First-principles data

cubic MnRuNiAl (#216), uniaxially strained by +2.25% along [001] by SevenNet-0 (machine-learned potential) -> strain energy E_s 1.287 meV per atom, uniaxial stress (tension positive) 1.500 GPa
β-HgS (#216), uniaxially strained by +1% along [001] by r2SCAN meta-GGA -> strain energy E_s 0.162 meV per atom, uniaxial stress (tension positive) 0.212 GPa
trigonal B3PAsSb (#156), ε_biax = -2.25% in the (0001) plane by MS-B86bl -> strain energy E_s 16.42 meV per atom, mean in-plane normal stress in the tension-positive convention -8.265 GPa
RbO2Cl (Cmcm), +0.5% biaxial strain in the (001) plane by DFT-LDA -> strain energy E_s 0.147 meV per atom, mean in-plane normal stress in the tension-positive convention 0.257 GPa
CdZn3Se3Te (Pmm2), +2.4% uniaxial strain along [010] by r2SCAN-L -> strain energy E_s 2.819 meV per atom, uniaxial stress (tension positive) 1.430 GPa
orthorhombic Cs2KNaOI2 (#71), ε_biax = +2.4% in the (001) plane by r2SCAN meta-GGA -> strain energy E_s 5.263 meV per atom, mean in-plane normal stress in the tension-positive convention 0.868 GPa
tetragonal ordered CaS0.5Se0.5 (#123), +1.5% biaxial strain in (001), no Poisson relaxation by r2SCAN meta-GGA -> strain energy E_s 4.556 meV per atom, mean in-plane normal stress in the tension-positive convention 2.004 GPa
rhombohedral ordered Cd0.6Zn0.4S0.8Se0.2 (#160), uniaxially strained by -1.5% along [11-20] by MACE-MPA-0 (machine-learned potential) -> strain energy E_s 0.884 meV per atom, uniaxial stress (tension positive) -0.778 GPa
hcp Au (#194), uniaxially strained by -1% along [11-20] by r2SCAN meta-GGA (remark: doubtful: the k-mesh, or the interpolation on it, may be too coarse) -> strain energy E_s 0.892 meV per atom, uniaxial stress (tension positive) -1.621 GPa
orthorhombic ordered Sc0.25Ga0.25Al0.5N (#65), ε_biax = +2% in the (100) plane by PET-OMat-S (machine-learned potential) -> strain energy E_s 11.98 meV per atom, mean in-plane normal stress in the tension-positive convention 9.811 GPa
Na4AuIBrCl (P2/m), -0.8% uniaxial strain along [001] by r2SCAN meta-GGA -> strain energy E_s 0.153 meV per atom, uniaxial stress (tension positive) -0.226 GPa
Cd3ZnS3Te (P3m1), -3% biaxial strain in the (0001) plane by DFT (PBEsol) -> strain energy E_s 13.23 meV per atom, mean in-plane normal stress in the tension-positive convention -2.865 GPa